rev-vdW-DF2//r2SCAN+rVV10 gives BCl$_3$ on bare beta-Si$_3$N$_4$(0001) (coverage 0.67 per nm², reacted: split into BCl2 (on N and Si) and Cl (on Si), 1 B-Cl bond opened) (remark: not checked against measurements; the surface is metastable, as it has a lower form; other products may be lower) an adsorption energy with surface reaction, referenced to the gas-phase molecule (exothermic negative) of -4.03 eV.